Crystal  Symmetry  Theory  Result
Ca2Rh2In  Immm  DFT (r2SCAN)  shear modulus 32.6 GPa; Young's modulus 85.9 GPa; Poisson ratio 0.32; density 6.07 g/cm³; hydrostatic bulk modulus 74.3 GPa; universal anisotropy index 0.73
Ge3H  R-3m  r²SCAN+rVV10 shifted to the HSE06 gap  refractive index at long wavelengths 3.22; electronic permittivity 10.4; refractive index at 589 nm 4.10; birefringence at long wavelengths 0.518; birefringence at 589 nm 1.376; onset of direct absorption at 1 per μm 1.71 eV
Y2Pd4CuGa3  P-4m2  DFT (r2SCAN)  permittivity at 633 nm (ε1) -11; permittivity at 633 nm (ε2) 12
Zr5Zn2Sb  I4/mcm  DFT (r2SCAN)  net moment 0.6 μB/atom
ZrH2Se  R3m  DFT (r2SCAN)  computed least direct gap 0.80 eV
C2H20GaNO14S2  P21  r²SCAN+rVV10  volume 9 Å³/atom
molybdenum tetrafluoride  Fmmm  r²SCAN+U+rVV10 shifted to the HSE06 gap  computed onset above band gap 1.35 eV; onset of direct absorption at 10 per μm 3.42 eV; direct absorption at 589 nm 0.00 per μm; efficiency of an ideal solar cell 0.5 μm thick by direct absorption 2.0 %
LiCdWF8  I-4  r²SCAN+U  mean Bader basin volume (Li) 3.1 Å³; mean Bader basin volume (Cd) 13.4 Å³; mean Bader basin volume (W) 8.9 Å³; mean Bader basin volume (F) 13.2 Å³